Simulation summary

binary-encounter-Bethe (BEB) theory on G0W0 levels//ωB97X-D3(BJ) predicts that gaseous Hf(OMe)4(AsH3) (name: (arsine)tetramethoxohafnium) (remark: not checked against measurements) has a total electron-impact ionization cross section Q_ion(70 eV) of 29.9 Å², a total electron-impact ionization cross section Q_ion(100 eV) of 29.3 Å², a total electron-impact ionization cross section Q_ion(200 eV) of 23.6 Å², a total electron-impact ionization cross section Q_ion(500 eV) of 14.0 Å² and a total electron-impact ionization cross section Q_ion(1000 eV) of 8.53 Å². binary-encounter-Bethe (BEB) theory on G0W0 levels//ωB97X-D3(BJ) predicts that gaseous BMe3(NCMe) (name: (acetonitrile)trimethylboron) (remark: not checked against measurements) has a total electron-impact ionization cross section Q_ion(70 eV) of 19.4 Å², a total electron-impact ionization cross section Q_ion(100 eV) of 18.7 Å², a total electron-impact ionization cross section Q_ion(200 eV) of 14.6 Å², a total electron-impact ionization cross section Q_ion(500 eV) of 8.48 Å² and a total electron-impact ionization cross section Q_ion(1000 eV) of 5.11 Å². binary-encounter-Bethe (BEB) theory on G0W0 levels//ωB97X-D3(BJ) predicts that gaseous SiF2(NHMe) (name: difluoro(methylamido)silicon) (remark: not checked against measurements) has a total electron-impact ionization cross section Q_ion(70 eV) of 10.0 Å², a total electron-impact ionization cross section Q_ion(100 eV) of 10.1 Å², a total electron-impact ionization cross section Q_ion(200 eV) of 8.54 Å², a total electron-impact ionization cross section Q_ion(500 eV) of 5.28 Å² and a total electron-impact ionization cross section Q_ion(1000 eV) of 3.27 Å². binary-encounter-Bethe (BEB) theory on G0W0 levels//ωB97X-D3(BJ) gives gaseous TiCl2(NEt2) (name: dichloro(diethylamido)titanium) (remark: not checked against measurements) a total electron-impact ionization cross section Q_ion(70 eV) of 24.5 Å², a total electron-impact ionization cross section Q_ion(100 eV) of 23.7 Å², a total electron-impact ionization cross section Q_ion(200 eV) of 18.7 Å², a total electron-impact ionization cross section Q_ion(500 eV) of 10.9 Å² and a total electron-impact ionization cross section Q_ion(1000 eV) of 6.62 Å².